[r2SCAN meta-GGA] LaTaO4 in Cmc21: d_max from La to its first coordination shell = 2.927 Å